Calculated properties

Task: estimate the BLYP result for the (100) facet of La2AgCu (No. 31) (7.0 Å film).
Answer: density of states within about 0.2 eV of the Fermi level 1.129 states/eV per atom

Task: estimate the HSE result for the (0001) surface of Ti2VMo2 (R-3m) (9.0 Å film).
Answer: density of states within about 0.2 eV of the Fermi level 0.797 states/eV per atom

Task: estimate the LDA result for the (110) facet of NbCr (No. 221) (4.3 Å film).
Answer: density of states within about 0.2 eV of the Fermi level 1.502 states/eV per atom, spin polarisation near the Fermi level -1.76 % and largest spin moment on one atom 1.581 μB

Task: estimate the HSE result for the (001) facet of Se (No. 63) (11.3 Å film) (remark: doubtful).
Answer: density of states within about 0.2 eV of the Fermi level 0.196 states/eV per atom

Task: estimate the GAM result for the (100) facet of Nb5In2 (No. 12) (9.9 Å film).
Answer: density of states within about 0.2 eV of the Fermi level 0.851 states/eV per atom

Q: What does optPBE-vdW give for the (100) facet of TaW2 (No. 12) (9.6 Å film)?
A: The density of states within about 0.2 eV of the Fermi level is 1.125 states/eV per atom.

Task: estimate the r²SCAN result for the (10-11) facet of Pt2Sn3 (No. 167) (8.3 Å film) (remark: doubtful).
Answer: density of states within about 0.2 eV of the Fermi level 0.472 states/eV per atom

Q: What does HSEsol give for the (100) facet of ZrTi3Ge2 (No. 107) (7.4 Å film)?
A: The density of states within about 0.2 eV of the Fermi level is 0.887 states/eV per atom.